{"formula": "Ce-doped In2O3 (Ia-3, 6.25% of In sites substituted, 1.9×10²¹ cm⁻³)", "case": "neutral dopants periodically arranged on sites of symmetry 2 with 6-fold oxygen coordination, undoped lattice constants from r2SCAN, SOC omitted", "xc": "TASK on r²SCAN geometries", "remark": "the same calculation in HSE06 missed its lab check; another form is close in energy, and other methods may prefer it; dopant states pin the Fermi level, so the carrier count is an estimate", "Fermi energy measured from the top of the valence band [eV]": 3.740, "blue shift of the absorption edge [eV]": 1.089, "electron effective mass from the plasma frequency [m₀]": 0.384, "unscreened plasma energy ħω_p [eV]": 1.48}
{"formula": "InGaZnO4 (R3m) with Re on 11.1% of the Zn sites (1.4×10²¹ cm⁻³)", "case": "crystal with Ga and Zn in separate layers, periodic array of neutral dopants, at the undoped r2SCAN lattice, site symmetry 1, no spin-orbit coupling", "xc": "TASK on r²SCAN geometries", "remark": "the same calculation in HSE06 missed its lab check; another form is close in energy, and other methods may prefer it", "Fermi energy measured from the top of the valence band [eV]": 3.985, "blue shift of the absorption edge [eV]": 1.308, "electron effective mass from the plasma frequency [m₀]": 0.495, "unscreened plasma energy ħω_p [eV]": 1.95}
{"formula": "InAlP2 (P-4m2) with Si on 6.25% of the Al sites (6.8×10²⁰ cm⁻³)", "case": "ordered alloy, periodic array of neutral dopants, at the undoped r2SCAN lattice, no spin-orbit coupling", "xc": "HSE06 on r²SCAN geometries", "remark": "this method missed its lab check; the sampled k-points may miss some valleys", "Fermi energy measured from the top of the valence band [eV]": 2.483, "electron effective mass from the plasma frequency [m₀]": 0.454, "unscreened plasma energy ħω_p [eV]": 1.44}
{"formula": "Br-doped CdTe (F-43m, 2.3×10²⁰ cm⁻³, 1.56% of Te sites substituted)", "case": "periodically repeated neutral impurity, at the pure host's r2SCAN+rVV10 lattice constants, SOC not included", "xc": "LAK on r²SCAN geometries", "remark": "the same calculation in HSE06 missed its lab check", "Fermi energy measured from the top of the valence band [eV]": 2.079, "blue shift of the absorption edge [eV]": 0.741, "electron effective mass from the plasma frequency [m₀]": 0.287, "unscreened plasma energy ħω_p [eV]": 1.04}